{"formula": "Ir₂PtRu₃Sn₃Ti₃", "sg": "Imm2", "xc": "SG4", "electronic density of states near the Fermi level (within about 0.4 eV) [states/eV per atom]": 0.373, "enthalpy of mixing ΔH_mix from the I-4m2 end members TiRuIrSn and TiRuPtSn [meV per atom]": -1.089}
{"formula": "ZrFeNi2Pd2", "sg": "Imm2", "xc": "LDA", "electronic density of states near the Fermi level (within about 0.4 eV) [states/eV per atom]": 1.133, "spin polarisation of the electronic states near the Fermi level [%]": -58.40, "maximum site-projected spin moment [Bohr magnetons]": 2.990}
{"formula": "Ge3BiGaTe6", "sg": "Cm", "case": "neutral Te vacancy (site 5 of 6), 33-atom cell", "xc": "HSEsol", "electronic density of states near the Fermi level (within about 0.4 eV) [states/eV per atom]": 0.279}
{"formula": "Ti2CAs", "sg": "P63/mmc", "case": "Al substituting for As, 5.56% Al", "xc": "GGA-PBEsol", "electronic density of states near the Fermi level (within about 0.4 eV) [states/eV per atom]": 0.516}
{"formula": "Ca₂Pt₃Si₄Ti", "sg": "C222", "case": "Co_Pt defect (4-fold site), 1 out of 9", "xc": "BEEF-vdW", "electronic density of states near the Fermi level (within about 0.4 eV) [states/eV per atom]": 0.545}
{"formula": "SrLaRh2N2", "sg": "P-4m2", "case": "C substituting for N, 1 in 8", "xc": "r²SCAN", "electronic density of states near the Fermi level (within about 0.4 eV) [states/eV per atom]": 0.327}
{"formula": "NbW3S4Te4", "sg": "Pm", "case": "Se substituting for S (site 2 of 4), 1 in 8", "xc": "HSE12s", "electronic density of states near the Fermi level (within about 0.4 eV) [states/eV per atom]": 0.273}
{"formula": "As₃La₈PSe₄", "sg": "R-3m", "xc": "BEEF-vdW", "electronic density of states near the Fermi level (within about 0.4 eV) [states/eV per atom]": 0.520}